## a-InGaO (In:Ga = 1:5), Ga atom (neighbours O at 1.86, 1.86 and 1.87 Å; H at 1.55 Å; nearest metal Ga at 3.23 Å; 1.55 Å from the defect) at an O vacancy holding one H (charge +1; as H on metal; the missing O was bonded to 1 In and 2 Ga; nearest metals Ga at 1.7 Å, In at 2.2 Å, Ga at 2.8 Å, Ga at 3.0 Å and Ga at 3.3 Å)
HSE06 on r²SCAN geometries results
remark: such values missed their lab check; a learned potential made the glass; includes a lasting rearrangement of the glass; the sign means little, as η is near 1
⁷¹Ga quadrupolar coupling constant C_Q: -28.8 MHz
EFG asymmetry parameter η: 0.94

## Ga₂O₃ in the amorphous state, Ga atom (bonded to 6 O; 3.44 Å from the defect) at an O vacancy holding two H (charge 0; as two H on metals; the missing O was bonded to 3 Ga; nearest metals Ga at 1.8 Å, Ga at 1.9 Å, Ga at 2.0 Å, Ga at 2.8 Å and Ga at 3.2 Å)
HSE06 on r²SCAN geometries results
remark: such values missed their lab check; a learned potential made the glass
⁷¹Ga quadrupolar coupling constant C_Q: 15.8 MHz

## amorphous In-Ga-Zn oxide (In:Ga:Zn = 1:2:1), Ga atom (bonded to 4 O at 1.82 to 1.90 Å) (the lower in coupling of 2 such), defect-free, quenched sample 6
LAK on r²SCAN geometries results
remark: such values missed their lab check; a learned potential made the glass
⁷¹Ga quadrupolar coupling constant C_Q: 13.7 MHz

## amorphous In-Ga-Zn oxide (In:Ga:Zn = 1:4:1), Ga atom (bonded to 4 O; 2.81 Å from the defect) at interstitial H (charge -1; as a hydroxyl; nearest metals Zn at 2.3 Å, Ga at 2.3 Å, In at 2.5 Å, Ga at 2.8 Å and Ga at 3.0 Å)
LAK on r²SCAN geometries results
remark: such values missed their lab check; a learned potential made the glass; metals trap two of the electrons, and in HSE06 such forms are almost never as stable as charge +1
⁷¹Ga quadrupolar coupling constant C_Q: -12.6 MHz